Simulation summary

## KAuCl2 (100) (C2/m), 12.2-Å-thick slab
HSE06 results
ionization energy: 7.20 eV